Computed values

At the r2SCAN meta-GGA level, Hf2Fe3Si (space group P63/mmc) shows a Hf 5d projected DOS at the Fermi level (states/eV per Hf atom) of 0.37, a Fe 3d projected DOS at the Fermi level (states/eV per Fe atom) of 0.32 and a Si 3p projected DOS at the Fermi level (states/eV per Si atom) of 0.15.